First-principles data

tetragonal In4PN2Sb (space group P-4m2) | r2SCAN | lowest optical phonon at the zone centre (negative if imaginary) 36.03 cm⁻¹
Pd5AuIn2 (space group I4/mmm) | HSE06 (remark: doubtful: it includes the strain energy of another functional's geometry) | energy of formation -0.61 eV per atom
hexagonal CrP2 (space group P63/mmc) | optB88-vdW+U (remark: without LO-TO splitting) | top optical phonon 559 cm⁻¹
orthorhombic K2Ag2TiSe4 (space group C222) | MACE-MPA-0 (machine-learned potential) | volume 29.2 Å³ per atom
rhombohedral CaAgTeI (space group R-3m) | LDA+SOC (remark: doubtful: it includes the strain energy of another functional's geometry) | energy of formation -1.13 eV per atom
monoclinic Lu2Sn2O7 (space group C2/m) | HISS | volume 15.3 Å³ per atom
tetragonal TaO (space group P4/nmm), [001] axis strained uniaxially by +2.4% | optPBE-vdW | density of states within about 0.2 eV of the Fermi level 0.680 states/eV per atom | mean Fermi velocity 3.756 10⁵ m/s
monoclinic TaNb3PN3 (space group Cm) | r2SCAN | lowest optical phonon at the zone centre (negative if imaginary) 161.5 cm⁻¹